DFT results

YbPd2Pt (P4/mmm) / r2SCAN (remark: doubtful) / volume 16.9 Å³/atom
Ba2SrAg (Pnma, #62) / r²SCAN+SOC / DOS within ~0.4 eV of EF 1.174 states/eV per atom